Crystal	Space group	Method	Formation energy per atom [eV/atom]
Ta3In	Pm-3n	r2SCAN	0.07